Simulation summary

NaInSb$_2$ [Pca2$_1$, orthorhombic]
functional: r2SCAN+rVV10
D$_{calc}$: 5.01 g/cm³
decomposition energy (negative if stable): 32 meV/atom
E$_{coh}$: 2.63 eV per atom

Lu$_2$W$_3$O$_{12}$ [Pm, monoclinic]
functional: HSE06 hybrid DFT
calculated E$_g$: 6.0 eV

rock-salt ScN [Fm-3m, cubic]
functional: strained cells' stresses (r2SCAN)
longitudinal modulus C$_L$ as entered in AMSET: 438 GPa

ordered Ga$_{0.5}$Al$_{1.5}$S$_3$ [Pc, monoclinic]
functional: time-dependent r2SCAN
main EELS peak energy (TDDFT): 18.7 eV

LaMg3Sb5Se6S6 [Cm]
functional: r2SCANh
volume per atom: 28 Å^3/atom

Sr$_4$Fe$_4$O$_{11}$ [Cmmm, orthorhombic]
functional: r2SCAN+U
K$_0$: 150 GPa

BiInTe [Pnma, orthorhombic]
functional: rev-vdW-DF2
total magnetic moment per atom: 0.0 Bohr magnetons per atom

Ti$_3$S$_4$ [P6$_3$/m, hexagonal]
functional: r2SCAN meta-GGA
volume per atom: 19 Å^3/atom

WMoSe$_2$S$_2$ [P-6m2, hexagonal]
functional: r2SCAN+rVV10
D$_{calc}$: 7.18 g/cm³
decomposition energy (negative if stable): 14 meV/atom
E$_{coh}$: 5.13 eV per atom

SmEr$_9$Bi$_2$Pt$_2$Sn$_7$Ge$_2$SiO$_{42}$ [C2/m, monoclinic]
functional: r2SCAN meta-GGA
remark: 4f moments left out
total magnetic moment per atom: 0.0 Bohr magnetons per atom

GaN [P4$_2$/mnm, tetragonal], temperature: 300
functional: HSE06 hybrid DFT
κ$_L$ along the highest-κ$_L$ direction (BTE, HSE06, 300 K): 188.67 W/m-K
orientation-averaged phonon thermal conductivity at 300 K excluding phonon-isotope scattering (BTE with the HSE06 hybrid functional): 168.52 W/m-K
four-phonon scattering fraction for heat-carrying phonons at 300 K (BTE, HSE06): 4.3 %
MFP below which phonons contribute 50% of κ$_{lat}$ at 300 K (HSE06, BTE): 686.2 nm
a-axis lattice thermal conductivity at 300 K (BTE, HSE06): 140.07 W/m-K
bb component of the lattice thermal conductivity tensor at 300 K (BTE with HSE06 force constants): 140.07 W/m-K
lab value: GaN (P63mc): thermal conductivity 2 W/(cm K) (single crystal, 1e+18 carriers per cm³, in the basal plane, 298 K, n-type, laser flash)

Gd2CdO4 [Fd-3m], temperature: 300
functional: Boltzmann equation in PET-OMat, on a structure that the potential relaxed and DFT didn't
remark: without scattering by spins
direction-averaged lattice thermal conductivity at 300 K from the phonon BTE with a machine-learning interatomic potential: 5.90 W/m-K
largest principal value of the lattice thermal conductivity tensor at 300 K (machine learning interatomic potential, phonon BTE): 5.90 W/m-K
lattice thermal conductivity along the least conductive direction at 300 K (BTE, machine-learned potential): 5.90 W/m-K
max-to-min anisotropy ratio of the phonon thermal conductivity at 300 K from BTE calculations with a machine-learned force field: 1.00
orientation-averaged phonon thermal conductivity at 300 K excluding phonon-isotope scattering (BTE with MLIP force constants): 5.94 W/m-K
300 K lattice thermal conductivity (LTC) along a from the Peierls–Boltzmann equation using a machine-learned potential: 5.90 W/m-K

Pr$_4$As$_3$ [I-43d, cubic]
functional: r2SCAN+rVV10
ΔH$_f$: -1.5 eV per atom

K$_2$Na$_2$ZnAs$_2$ [R-3m, rhombohedral]
functional: HSE06 hybrid DFT
calculated E$_g$: 1.2 eV

Li$_3$Rh$_4$As [R-3m, rhombohedral]
functional: r2SCAN meta-GGA
volume per atom: 12 Å^3/atom

Rb2As3 [Fddd], (201) surface
functional: r2SCAN meta-GGA
surface energy per unit area: 0.2 J/m^2